With r2SCAN shifted to the HSE06 gap, we obtain for PtRb$_{2}$C$_{2}$ [No. 164] a direct absorption edge (α = 10 μm⁻¹) of 1.84 eV and an ideal PCE at 0.5 μm absorber thickness (direct transitions only) of 27.3 %.
Calculations on pyrochlore Zr$_{2}$Nd$_{2}$O$_{7}$ with r2SCAN shifted to the HSE06 gap yield a direct absorption edge (α = 10 μm⁻¹) of 6.39 eV, an α at 589 nm (direct transitions only) of 0.00 per μm and an ideal PCE at 0.5 μm absorber thickness (direct transitions only) of 0.0 %.
With r2SCAN shifted to the HSE06 gap, we obtain for Fr3IrH6 [Fm-3m] a direct absorption edge (α = 10 μm⁻¹) of 4.81 eV, an α at 589 nm (direct transitions only) of 0.00 per μm and an ideal PCE at 0.5 μm absorber thickness (direct transitions only) of 0.0 %.
Calculations on CoSO$_{4}$ [No. 216] with r2SCAN+U shifted to the HSE06 gap yield a direct absorption edge (α = 10 μm⁻¹) of 5.16 eV, an α at 589 nm (direct transitions only) of 0.00 per μm and an ideal PCE at 0.5 μm absorber thickness (direct transitions only) of 0.0 %.